Simulation summary

monoclinic P21/c HfO2 with 6.25% cation-site La doping and 1.56% of O sites vacant for charge compensation, epitaxially strained to the (001) plane of the polar phase at +2% biaxial strain, in its own lowest-energy orientation, single Hf30La2O63 SQS
functional: r2SCAN+rVV10
CN_eff(La): 6.1
mean bond length around La: 2.349 Å
CN_eff(Hf): 6.6
mean bond length around Hf: 2.123 Å
CN_eff(O): 3.3
mean bond length around O: 2.131 Å

polar orthorhombic (Pca21) ZrO2 with La on 6.25% of the cation sites and compensating vacancies on 1.56% of the O sites, (001) film at -3% biaxial strain, one quasi-random Zr30La2O63 cell
functional: r2SCAN+rVV10
CN_eff(La): 6.8
mean bond length around La: 2.399 Å
CN_eff(Zr): 6.6
mean bond length around Zr: 2.122 Å
CN_eff(O): 3.3
mean bond length around O: 2.124 Å

P21/c monoclinic phase of HfO2 with La dopants on 6.25% of cation sites and Nb co-dopants on 6.25%, fully relaxed, single Hf28La2Nb2O64 SQS
functional: r2SCAN+rVV10
CN_eff(La): 6.7
mean bond length around La: 2.348 Å
CN_eff(Hf): 6.7
mean bond length around Hf: 2.129 Å
CN_eff(Nb): 6.4
mean bond length around Nb: 2.043 Å

monoclinic P21/c Hf0.5Zr0.5O2 with 6.25% cation-site La doping and 1.56% of O sites vacant for charge compensation, epitaxially strained to the (111) plane of the polar phase at +1% biaxial strain, in its own lowest-energy orientation, single Hf15Zr15La2O63 SQS
functional: r2SCAN+rVV10
CN_eff(La): 6.1
mean bond length around La: 2.369 Å
CN_eff(Hf): 6.6
mean bond length around Hf: 2.121 Å
CN_eff(Zr): 6.5
mean bond length around Zr: 2.133 Å

Pca21-phase HfO2 doped with 3.12% La and 3.12% Al (cation-site basis) and containing 1.56% compensating O vacancies (O-site basis), fully relaxed, single Hf30LaAlO63 SQS
functional: r2SCAN+rVV10
CN_eff(La): 6.3
mean bond length around La: 2.411 Å
CN_eff(Hf): 6.7
mean bond length around Hf: 2.128 Å
CN_eff(Al): 4.7
mean bond length around Al: 1.905 Å

rutile-type TiO2 with 2 substitutional La on the Ti sublattice and 1 vacancy on the O sublattice per 8-formula-unit cell, lowest-energy configuration found, (110) film under +2% biaxial strain, space group P1
functional: r2SCAN+rVV10
remark: not checked against measurements; the rutile cell is partly reconstructed; for one orientation of the dopants
CN_eff(La): 6.1
maximum deviation of lanthanum from its ideal crystallographic position: 0.75 Å
maximum deviation of oxygen from its ideal crystallographic position: 0.83 Å

cation-codoped polar orthorhombic ZrO2 containing La (3.12% of cation sites) and Nb (3.12% of cation sites), fully relaxed, single Zr30LaNbO64 SQS
functional: r2SCAN+rVV10
CN_eff(La): 6.8
mean bond length around La: 2.369 Å
CN_eff(Zr): 6.7
mean bond length around Zr: 2.147 Å
CN_eff(Nb): 6.3
mean bond length around Nb: 2.044 Å

La-doped tetragonal (P42/nmc) Hf0.5Zr0.5O2 with La on 12.5% of cation sites and compensating vacancies on 3.12% of O sites, fully relaxed, single Hf14Zr14La4O62 SQS
functional: r2SCAN+rVV10
remark: the tetragonal cell is distorted, and is tetragonal only on average
CN_eff(La): 7.6
mean bond length around La: 2.442 Å
CN_eff(Hf): 6.7
mean bond length around Hf: 2.139 Å
CN_eff(Zr): 6.6
mean bond length around Zr: 2.152 Å

polar Pca2₁ ZrO2 containing La on 12.5% of cation sites together with compensating O-site vacancies on 3.12% of O sites, fully relaxed, single Zr28La4O62 SQS
functional: r2SCAN+rVV10
remark: the polar phase is strongly distorted
CN_eff(La): 7.3
mean bond length around La: 2.429 Å
CN_eff(Zr): 6.5
mean bond length around Zr: 2.145 Å
CN_eff(O): 3.3
mean bond length around O: 2.161 Å

P21/c monoclinic phase of HfO2 with La dopants on 9.38% of cation sites and P co-dopants on 9.38%, fully relaxed, single Hf26La3P3O64 SQS
functional: r2SCAN+rVV10
CN_eff(La): 6.2
mean bond length around La: 2.360 Å
CN_eff(Hf): 6.2
mean bond length around Hf: 2.115 Å
CN_eff(P): 4.0
mean bond length around P: 1.552 Å

antipolar HfO2 (orthorhombic, Pbca, No. 61) with cation-site occupancies of 6.25% La and 3.12% Ce and a compensating O-site vacancy fraction of 1.56%, fully relaxed, single Hf29La2CeO63 SQS
functional: r2SCAN+rVV10
CN_eff(La): 6.6
mean bond length around La: 2.388 Å
CN_eff(Hf): 6.7
mean bond length around Hf: 2.133 Å
CN_eff(Ce): 6.7
mean bond length around Ce: 2.271 Å

antipolar Hf0.5Zr0.5O2 (orthorhombic, Pbca, No. 61) with cation-site occupancies of 6.25% La and 6.25% Sc and a compensating O-site vacancy fraction of 3.12%, fully relaxed, single Hf14Zr14La2Sc2O62 SQS
functional: r2SCAN+rVV10
CN_eff(La): 6.2
mean bond length around La: 2.397 Å
CN_eff(Hf): 6.5
mean bond length around Hf: 2.120 Å
CN_eff(Zr): 6.6
mean bond length around Zr: 2.147 Å